Simulation summary

Task: estimate the WC result for ZrTiMo$_{2}$Ge$_{2}$ (zirconium titanium molybdenum germanide) (#31) (remark: doubtful: it includes the strain energy of another functional's geometry).
Answer: enthalpy of mixing ΔH$_{mix}$ from the Pnma end members ZrMoGe and TiMoGe 11.88 meV atom⁻¹